Within r²SCAN+rVV10, Cd$_{2}$P$_{3}$Cl (space group C2/c, #15) is found to have a shear modulus μ of 26 GPa and an E-modulus of 66 GPa. Within r²SCAN, Sn$_{6}$Pd$_{2}$Ni (space group P$\bar{3}$m1, #164) is found to have a shear modulus μ of 26 GPa and an E-modulus of 72 GPa. Within r²SCAN+rVV10, Sn$_{3}$Pb$_{7}$Au$_{3}$Pt$_{7}$Zr$_{4}$Sc$_{3}$Th$_{3}$ (space group R3m, #160) is found to have a shear modulus μ of 51 GPa and an E-modulus of 134 GPa. Within r²SCAN, Rb2HfO3 (space group Cmcm) is found to have a shear modulus μ of 22 GPa and an E-modulus of 58 GPa. SrBa$_{4}$As$_{4}$ (space group Cmce, #64) was studied in r²SCAN, where its shear modulus μ equals 20 GPa and its E-modulus equals 51 GPa. NbZr$_{2}$CTe (space group Cmcm, #63) was studied in GGA-PBEsol, where its shear modulus μ equals 74 GPa and its E-modulus equals 191 GPa. Within r²SCAN, Bi$_{2}$Sr$_{2}$O$_{2}$S$_{3}$ (space group C2/m, #12) is found to have a shear modulus μ of 25 GPa and an E-modulus of 63 GPa. Within r²SCAN, Au$_{12}$As (space group R$\bar{3}$, #148) is found to have a shear modulus μ of 16 GPa and an E-modulus of 46 GPa.